DFT results

Rb2KF6 (No. 38) was studied in HSE06, where its largest magnitude of the magnetisation integrated over one F-centred atomic sphere equals 0.48 μB.

Within HSE06, MgAlF6 (No. 225) is found to have a largest magnitude of the magnetisation integrated over one F-centred atomic sphere of 0.17 μB.

KMn8O16 (No. 2) was studied in HSE06, where its largest magnitude of the magnetisation integrated over one Mn-centred atomic sphere equals 3.30 μB.

Within HSE06, Cs2Ce2YS6 (No. 12) is found to have a largest magnitude of the magnetisation integrated over one Ce-centred atomic sphere of 0.99 μB.

KTeF6 (No. 166) was studied in HSE06, where its largest magnitude of the magnetisation integrated over one Te-centred atomic sphere equals 0.15 μB and its largest magnitude of the magnetisation integrated over one F-centred atomic sphere equals 0.12 μB.

KFe3Cl8 (C2/m) was studied in HSE06, where its largest magnitude of the magnetisation integrated over one Fe-centred atomic sphere equals 4.05 μB and its largest magnitude of the magnetisation integrated over one Cl-centred atomic sphere equals 0.19 μB.

Na3Cd3OsO8 (No. 166) was studied in HSE06, where its largest magnitude of the magnetisation integrated over one Os-centred atomic sphere equals 0.53 μB.

Within HSE06, K2Fe2Br7 (No. 2) is found to have a largest magnitude of the magnetisation integrated over one Fe-centred atomic sphere of 3.92 μB and a largest magnitude of the magnetisation integrated over one Br-centred atomic sphere of 0.15 μB.

Ca5(AsO4)3(O2) (No. 176) was studied in HSE06, where its largest magnitude of the magnetisation integrated over one O-centred atomic sphere equals 0.35 μB.

Cr(SO4)2 (No. 146) was studied in HSE06, where its largest magnitude of the magnetisation integrated over one Cr-centred atomic sphere equals 2.58 μB and its largest magnitude of the magnetisation integrated over one O-centred atomic sphere equals 0.20 μB.